1. tetragonal Co1 Fe1 Si2 Sr1 [I-4m2]: WC density of states within about 0.2 eV of the Fermi level 0.592 states/eV per atom
2. CaCuSb [P63/mmc]: MS0 density of states within about 0.2 eV of the Fermi level 0.174 states/eV per atom
3. cubic Mo1 Pt1 Zr2 [Fm-3m]: PBEsol+SOC density of states within about 0.2 eV of the Fermi level 0.435 states/eV per atom, mean Fermi velocity 4.047 10⁵ m/s
4. La6LuScO2 [Fm-3m], -1% biaxial strain in the (001) plane: GGA-PBEsol density of states within about 0.2 eV of the Fermi level 0.840 states/eV per atom, energy relative to the unstrained cell 1.782 meV/atom, mean in-plane stress, positive in tension -1.134 GPa
5. cubic Au1 Mg2 Ni1 [Fm-3m]: vdW-DF-C09 density of states within about 0.2 eV of the Fermi level 0.423 states/eV per atom, mean Fermi velocity 8.174 10⁵ m/s
6. W4C3 [I4/mmm]: MS1 density of states within about 0.2 eV of the Fermi level 0.376 states/eV per atom
7. trigonal C1 N2 Zr3 [P-3m1]: DFT-LDA density of states within about 0.2 eV of the Fermi level 0.300 states/eV per atom
8. cubic Mo1 Nb2 Ti1 [Fm-3m]: WC density of states within about 0.2 eV of the Fermi level 1.479 states/eV per atom, mean Fermi velocity 4.514 10⁵ m/s
9. orthorhombic Ta1 V1 [Cmmm], cell parameters taken from VMo: r2SCAN+D3(BJ)-ATM density of states within about 0.2 eV of the Fermi level 1.450 states/eV per atom, mean Fermi velocity 4.536 10⁵ m/s, Drude plasma energy (mean over directions) 8.522 eV, resistivity times mean free path, ρλ (mean over directions) 3.783 10⁻¹⁶ Ω m²
10. Pt5GaP [P4/mmm], -3% uniaxial strain along [110]: rev-vdW-DF2 density of states within about 0.2 eV of the Fermi level 0.204 states/eV per atom, energy relative to the unstrained cell 15.11 meV/atom, uniaxial stress, positive in tension -10.74 GPa
11. hexagonal Pt1 Sr1 Zn1 [P63/mmc]: HSE12 (remark: doubtful) density of states within about 0.2 eV of the Fermi level 0.323 states/eV per atom
12. monoclinic Ti1 W3 [P2/m]: rMS-RPBEl density of states within about 0.2 eV of the Fermi level 0.875 states/eV per atom, mean Fermi velocity 4.143 10⁵ m/s
13. orthorhombic ordered Hf0.25Zr0.25Ti0.5N [Pmm2]: HSE density of states within about 0.2 eV of the Fermi level 0.197 states/eV per atom
14. cubic Al1 Mn1 Ni1 Ru1 [F-43m], ε_[001] = +2.25%, uniaxial: r²SCAN density of states within about 0.2 eV of the Fermi level 0.401 states/eV per atom, mean Fermi velocity 1.999 10⁵ m/s, spin polarisation near the Fermi level 74.92 %, largest spin moment on one atom 3.502 μB, energy relative to the unstrained cell 3.704 meV/atom, uniaxial stress, positive in tension 4.023 GPa
15. hexagonal B1 Te1 Zr2 [P63/mmc]: r²SCAN density of states within about 0.2 eV of the Fermi level 0.481 states/eV per atom
16. ScZrN2 [P4/mmm], -1% uniaxial strain along [110]: optPBE-vdW density of states within about 0.2 eV of the Fermi level 0.229 states/eV per atom, mean Fermi velocity 8.476 10⁵ m/s, energy relative to the unstrained cell 1.754 meV/atom, uniaxial stress, positive in tension -4.601 GPa